{"compound": "RbOsOBr4", "space_group": "C2/m", "method": "DFT (LDA)", "remark": "doubtful: it includes the strain energy of another functional's geometry", "E_form [eV atom⁻¹]": -1.19}
{"compound": "MgLi2SnSe4", "space_group": "I-4", "method": "r2SCAN+SOC", "E_form [eV atom⁻¹]": -1.10}
{"compound": "monoclinic MoPtSe₃Te", "space_group": "Cm", "method": "SCAN+rVV10", "E_form [eV atom⁻¹]": -0.27}
{"compound": "orthorhombic TaV₂Cr₄Mo", "space_group": "Pmmm", "method": "DFT-PBEsol", "E_form [eV atom⁻¹]": 0.00}
{"compound": "cubic NbCr₃C₄", "space_group": "Pm3̄m", "method": "PET-OMat-S (machine-learned potential)", "E_form [eV atom⁻¹]": 0.08}
{"compound": "orthorhombic Ta₂Nb₂Ni₅", "space_group": "Immm", "method": "PET-OMat-S (machine-learned potential)", "E_form [eV atom⁻¹]": -0.12}
{"compound": "monoclinic Fe₂Cr₃O₁₂", "space_group": "P2₁/c", "method": "DFT-r2SCAN", "remark": "not the ground state", "E_form [eV atom⁻¹]": -1.73}
{"compound": "La3CP", "space_group": "Cmcm", "method": "PET-OMAD-S (machine-learned potential)", "E_form [eV atom⁻¹]": -0.61}
{"compound": "ZrTl2Ga", "space_group": "I4/mmm", "method": "DFT-r2SCAN", "E_form [eV atom⁻¹]": -0.07}
{"compound": "monoclinic ordered Ga₀.₆₂₅Al₀.₃₇₅P₀.₆₂₅As₀.₃₇₅", "space_group": "Pm", "method": "DFT-HSE06", "remark": "doubtful: it includes the strain energy of another functional's geometry", "E_form [eV atom⁻¹]": -0.36}
{"compound": "tetragonal MgBeZn₂S₄", "space_group": "I4̄2m", "method": "PET-OMat-S (machine-learned potential)", "E_form [eV atom⁻¹]": -1.01}
{"compound": "TiTaO4", "space_group": "I-4m2", "method": "DFT-PBEsol", "E_form [eV atom⁻¹]": -2.94}
{"compound": "orthorhombic ordered Ta₀.₅Nb₀.₅", "space_group": "Pmm2", "method": "MS1", "E_form [eV atom⁻¹]": 0.00}
{"compound": "Ca4Ir4Ga2SiGe", "space_group": "I4mm", "method": "DFT-r2SCAN", "E_form [eV atom⁻¹]": -0.76}
{"compound": "SrSb4O6Br2", "space_group": "I4/mmm", "method": "r2SCAN+D3(BJ)-ATM", "E_form [eV atom⁻¹]": -1.58}
{"compound": "tetragonal Sc₂TiIn", "space_group": "P4/mmm", "method": "MS0", "E_form [eV atom⁻¹]": -0.23}
{"compound": "AuGa3As2Se2", "space_group": "P-4m2", "method": "DFT-PBEsol", "E_form [eV atom⁻¹]": -0.28}
{"compound": "AgFe2SbTe4", "space_group": "Ama2", "method": "DFT-r2SCAN", "remark": "not the ground state", "E_form [eV atom⁻¹]": 0.05}
{"compound": "monoclinic LiZnFeO₃", "space_group": "C2", "method": "DFT-HSE06", "remark": "doubtful: it includes the strain energy of another functional's geometry", "E_form [eV atom⁻¹]": -1.75}
{"compound": "tetragonal ZrTaNi₂Ge₄", "space_group": "P4mm", "method": "DFT-PBEsol", "E_form [eV atom⁻¹]": -0.50}
{"compound": "trigonal TiNb₃SSe₇", "space_group": "P3m1", "method": "optB88-vdW", "E_form [eV atom⁻¹]": -0.97}
{"compound": "monoclinic LaYO₃ (lanthanum yttrium oxide)", "space_group": "P2/c", "method": "SevenNet-0 (machine-learned potential)", "E_form [eV atom⁻¹]": -3.48}
{"compound": "tetragonal Y₂HfIr₃", "space_group": "P4/mmm", "method": "LAK", "E_form [eV atom⁻¹]": -1.03}
{"compound": "rhombohedral InGeP", "space_group": "R3m", "method": "DFT (LDA)", "remark": "doubtful: it includes the strain energy of another functional's geometry", "E_form [eV atom⁻¹]": 0.06}
{"compound": "monoclinic ordered In₀.₇₅Ga₀.₂₅As₀.₇₅P₀.₂₅", "space_group": "Cm", "method": "DFT (LDA)", "E_form [eV atom⁻¹]": -0.23}
{"compound": "orthorhombic Y₂CrTeO₈", "space_group": "Cmmm", "method": "DFT-r2SCAN", "E_form [eV atom⁻¹]": -2.50}
{"compound": "rhombohedral CrHfF₆", "space_group": "R3̄", "method": "TM", "remark": "doubtful: it includes the strain energy of another functional's geometry", "E_form [eV atom⁻¹]": -3.21}
{"compound": "orthorhombic CuOBr", "space_group": "Pna2₁", "method": "DFT (LDA)", "remark": "doubtful: it relaxed to a cell whose proportions differ from the given one's by over 8%", "E_form [eV atom⁻¹]": -0.55}
{"compound": "Cd4SeTe3", "space_group": "P3m1", "method": "DFT-PBEsol", "E_form [eV atom⁻¹]": -0.41}
{"compound": "trigonal Ga₃PBiSb", "space_group": "P3m1", "method": "DFT (LDA)", "E_form [eV atom⁻¹]": -0.10}
{"compound": "monoclinic Sn₇C", "space_group": "Pm", "method": "DFT-r2SCAN", "E_form [eV atom⁻¹]": 0.40}
{"compound": "monoclinic PbCdSe₂", "space_group": "C2/m", "method": "DFT (LDA)", "remark": "doubtful: it includes the strain energy of another functional's geometry", "E_form [eV atom⁻¹]": -0.51}